Calculated properties

Calculations on a Cl atom (bonded to Mo, and to Rh of the surface) of intact adsorbed MoO2Cl2 on bare (111)-oriented rhodium surface (surface concentration Γ = 1.01 nm⁻²) with RPBE ΔSCF on r2SCAN+rVV10 geometries (remark: not checked against measurements; at best metastable, as a reacted form is lower) yield a Cl 2p3/2 core-electron binding energy shift (ΔCEBE) relative to Cl bound to Mo in an isolated MoO2Cl2 molecule once the adsorbate-free substrate's work function is added of -2.85 eV.